Calculated properties

crystal & space group & system & theory & remark & Sn 3d core-level binding energy shift relative to substitutional Sn on the Hf site in charge state 0 [eV] \\
\hline
monoclinic HfO2 & P21/c & Sn on Hf's site next to Sn on Hf's site, charge -2, atom: Sn with 7 O at 2.16 to 2.63 Å, part of the defect & PBEsol ΔSCF on r²SCAN geometries & such values missed their lab check, which had only other elements & -2.10 \\